Computed values

With r2SCAN on r2SCAN+rVV10 geometries, we obtain for a surface Ge atom (bonded to 3 Ge, and to Zr of the adsorbate; 0.2 Å below the adsorbate-free surface's top heavy atom; one of 2 alike) beside intact adsorbed Zr(NMe2)4 on bare (100)-oriented germanium surface with asymmetric dimers in a primitive (2×2) pattern (coverage = 0.78/nm2) a Bader charge of Ge (ground state) of -0.22 e and a Bader charge of Ge (with the core hole, counting its charge) of -0.46 e.